Simulation summary

HSE predicts that a substitutional Pd impurity at the Pt site in Co1 Pt3 (space group Pm-3m) (on 1 of 24 sublattice sites) has an electronic density of states near the Fermi level (within about 0.4 eV) of 0.560 states/eV per atom, a spin polarization ratio near the Fermi energy of -4.82 %, a total magnetization of the cell of 25.2 Bohr magnetons and a largest local magnetic moment (spin contribution) of 2.489 Bohr magnetons.